harmonic transition-state theory on optB88-vdW//rev-vdW-DF2 run on Mo(acac)3* ⟶ Mo(CH3C(O)CC(CH3)O)(acac)2* + H* over Mo(110) at a precoverage of 14.3 Zn nm⁻², 1.75 nm² cell, acac: acetylacetonate (remark: the same calculation in rev-vdW-DF2 missed its lab check on clean surfaces' barriers; may be too fast, as any rise to the separated fragments isn't counted) finished: log10 of the forward rate constant in s⁻¹ at 200 °C = -5.2, log10 of the forward rate constant in s⁻¹ at 300 °C = -2.3, log10 of the forward rate constant in s⁻¹ at 400 °C = -0.3, reactive sticking coefficient at 300 °C (log10) = -14.4
harmonic transition-state theory on r²SCAN+rVV10//rev-vdW-DF2 run on the reaction SiH3N(CH3)2* → SiH2N(CH3)2* + H* on Si-terminated tetragonal WSi2(112) precovered with 4.0 N(CH3)2 per nm², 1.24 nm² cell (remark: the same calculation in rev-vdW-DF2 missed its lab check on clean surfaces' barriers; may be too fast, as any rise to the separated fragments isn't counted) finished: log10 of the forward rate constant in s⁻¹ at 200 °C = -1.0, log10 of the forward rate constant in s⁻¹ at 300 °C = 1.2, log10 of the forward rate constant in s⁻¹ at 400 °C = 2.7, log10(reaction probability per collision from the gas) at 300 °C, site blocking by the layer ignored = -12.0